Computed values

| Formula | Case | Method | Remark | Initial-state Zn 1s binding-energy shift (relative to its element's mean in the defect-free film) [eV] | Initial-state Zn 1s binding-energy shift (relative to the same atom without the defect) [eV] |
|---|---|---|---|---|---|
| amorphous In-Zn oxide (In:Zn = 2:1) | Zn atom (bonded to 4 O; 3.88 Å from the defect) at interstitial H (charge -1; as a hydroxyl; nearest metals In at 2.4 Å, In at 2.7 Å, In at 2.7 Å, In at 3.3 Å and In at 3.4 Å) | DFT (r2SCAN) | not checked against measurements; a learned potential made the glass; it may ionize in a larger cell; metals trap two of the electrons, and in HSE06 such forms are almost never as stable as charge +1; without the cell's charged background, about 0.2 eV higher per unit of positive charge; with the core hole its sign may differ | 0.10 | -0.20 |
| amorphous In-Zn oxide (In:Zn = 1:5) | Zn atom (bonded to 4 O; 3.56 Å from the defect) at interstitial H (charge +1; as a hydroxyl; nearest metals Zn at 2.4 Å, Zn at 2.5 Å, Zn at 2.5 Å, Zn at 2.6 Å and In at 2.7 Å) | DFT (r2SCAN) | not checked against measurements; a learned potential made the glass; without the cell's charged background, about 0.2 eV higher per unit of positive charge; with the core hole its sign may differ | -0.38 | -0.14 |
| a-InZnO (In:Zn = 1:3) | Zn atom (bonded to 4 O; 2.89 Å from the defect) at interstitial H (charge -1; as H on metal; nearest metals Zn at 1.7 Å, In at 1.9 Å, Zn at 2.2 Å, In at 2.5 Å and Zn at 2.9 Å) | DFT (r2SCAN) | not checked against measurements; a learned potential made the glass; usually not the lowest form at this charge; without the cell's charged background, about 0.2 eV higher per unit of positive charge; with the core hole its sign may differ | -0.26 | -0.07 |
| a-GaZnO (Ga:Zn = 1:2) | Zn atom (bonded to 4 O; 3.36 Å from the defect) (the lower in shift of 2 such) at an O vacancy holding one H (charge +1; as H on metal; the missing O was bonded to 1 Ga and 3 Zn; nearest metals Ga at 1.7 Å, Zn at 2.2 Å, Zn at 2.3 Å, Zn at 2.6 Å and Zn at 3.4 Å) | DFT (r2SCAN) | not checked against measurements; a learned potential made the glass; without the cell's charged background, about 0.2 eV higher per unit of positive charge; with the core hole its sign may differ | 0.02 | 0.14 |
| a-InZnO (In:Zn = 1:1) | Zn atom (bonded to 4 O; 3.84 Å from the defect) at interstitial H (charge +1; as a hydroxyl; nearest metals In at 2.6 Å, In at 2.7 Å, In at 2.7 Å, In at 2.8 Å and In at 2.9 Å) | DFT (r2SCAN) | not checked against measurements; a learned potential made the glass; without the cell's charged background, about 0.2 eV higher per unit of positive charge; with the core hole its sign may differ | -0.23 | 0.00 |
| a-In–Ga–Zn–O with cation ratio In:Ga:Zn = 2:1:3 | Zn atom (bonded to 4 O; 3.27 Å from the defect) at an O vacancy holding one H (charge -1; as H on metal; the missing O was bonded to 2 In and 2 Zn; nearest metals Zn at 1.8 Å, Zn at 1.9 Å, In at 2.4 Å, In at 3.1 Å and Zn at 3.5 Å) | DFT (r2SCAN) | not checked against measurements; a learned potential made the glass; the structure isn't a minimum in HSE06; it may ionize in a larger cell; metals trap two of the electrons, and in HSE06 such forms are almost never as stable as charge +1; without the cell's charged background, about 0.2 eV higher per unit of positive charge; with the core hole its sign may differ | -0.24 | -0.17 |
| a-GaZnO (Ga:Zn = 1:1) | Zn atom (bonded to 4 O; 3.06 Å from the defect) at interstitial H (charge -1; as a hydroxyl; nearest metals Zn at 2.4 Å, Ga at 2.5 Å, Ga at 2.6 Å, Zn at 2.6 Å and Ga at 2.9 Å) | DFT (r2SCAN) | not checked against measurements; a learned potential made the glass; metals trap two of the electrons; without the cell's charged background, about 0.2 eV higher per unit of positive charge; with the core hole its sign may differ | 0.01 | -0.02 |
| amorphous In-Ga-Zn oxide (In:Ga:Zn = 3:1:2) | Zn atom (bonded to 4 O; 3.52 Å from the defect) at interstitial H (charge -1; as H on metal; nearest metals Zn at 1.7 Å, In at 1.8 Å, In at 2.8 Å, In at 2.8 Å and Ga at 3.4 Å) | DFT (r2SCAN) | not checked against measurements; a learned potential made the glass; usually not the lowest form at this charge; without the cell's charged background, about 0.2 eV higher per unit of positive charge; with the core hole its sign may differ | -0.28 | -0.08 |